rVV10 predicts that Ag2TcBr6 in R-3 has a bulk modulus B_0 of 27 GPa.
PBEsol gives the (100) surface plane of ScAsS in P4/nmm (7.3 Å slab) an ionisation energy of 5.1 eV.
r2SCAN gives Ba2Au in I4/mcm a density of states within about 0.4 eV of the Fermi energy of 0.939 states/eV per atom.
PET-OMat-S (machine-learned potential) gives the (111) surface plane of Ni6Zn2C in Fm-3m (16.6 Å slab) a surface formation energy of 1.8 J m⁻².
HSE06 gives the (10-11) surface of Ba2Ag6In in P-3m1 (8.2 Å film) a workfunction of 3.2 eV.
r2SCAN predicts that Mg substituting for Nb in Ba3SrNb2O9 in P-3m1 (1 in 4) (remark: doubtful: two programs disagree under PBEsol) has a substitution energy of 8.2 eV.
HSE06+D3(BJ) gives a sheet of USb2O6 in C2/m (1 layer) a calculated electronic band gap of 3.8 eV.
PBEsol predicts that the (11-20) surface plane of Nb2C in P-3m1 (7.8 Å slab) has a calculated electronic band gap of 0.0 eV. Experimentally, bulk NbC0.5 (alloy, orthorhombic) has a band gap of 0 eV (a metal, no gap).
LDA gives the (110) surface plane of ZrNbMn2 in P4/mmm (6.5 Å slab) a workfunction of 4.0 eV.
r2SCAN predicts that the (100) surface plane of Zn5S4Se in I-4m2 (5.7 Å slab) has an ionisation energy of 6.0 eV.
r2SCAN+rVV10 gives the (110) surface plane of TiFeCoSn in F-43m (6.3 Å slab) (remark: doubtful) a surface formation energy of 2.0 J m⁻².
HSE06 predicts that SrCu2O3 in Cmmm has a density of states within about 0.4 eV of the Fermi energy of 0.244 states/eV per atom.